Calculated properties

DFT-r2SCAN run on Ca3B2N4 [#58], at 300 K finished: frequency below which heat is carried (50%) = 64 cm-1, frequency below which heat is carried (90%) = 291 cm-1
r²SCAN+SOC run on two-layer pseudowollastonite (CaSiO3) [C2/c], electrons finished: highest power factor over relaxation time (300 K) = 2.9 ×10¹⁰ W/(m K² s), highest power factor over relaxation time (600 K) = 8.0 ×10¹⁰ W/(m K² s), highest power factor over relaxation time (900 K) = 14 ×10¹⁰ W/(m K² s)